Computed values

La2PbI2 (R-3m), -0.5% biaxial strain in the (001) plane | vdW-DF3-opt1 | E_strain 0.357 meV per atom | average in-plane normal stress (+ tensile, − compressive) -0.273 GPa
BaCrO4 (I4_1/a), -1.5% uniaxial strain along [100], other dimensions held | r2SCAN | E_strain 1.443 meV per atom | longitudinal stress in uniaxial tension (+) or compression (−) -1.563 GPa
Y5AgSe8 (I-4), +1.12% shear strain between [001] and [100] | SevenNet-0 (machine-learned potential) | E_strain 0.149 meV per atom | stress in shear 0.178 GPa
ZrHfSe2Te2 (P2/m), +1.5% uniaxial strain along [100] | rev-vdW-DF2 | E_strain 0.653 meV per atom | longitudinal stress in uniaxial tension (+) or compression (−) 0.471 GPa